Simulation summary

When the gas-phase reaction LaCp2(iBu) → LaCp2 + iBu is calculated with ωB97M-V//PBE0-D3(BJ) (remark: not checked against measurements), the Gibbs free energy change of the reaction at 700 K and 1 bar is 128 kJ/mol.